Computed values

According to r²SCAN, F segregated to the Σ3(110) twist grain boundary of bcc Mo (1 solute atom per 0.84 nm²) (remark: this method missed its lab check) has a ΔE_seg for the most stable segregation site, bulk Mo substitutional reference (negative = attractive) of -0.83 eV.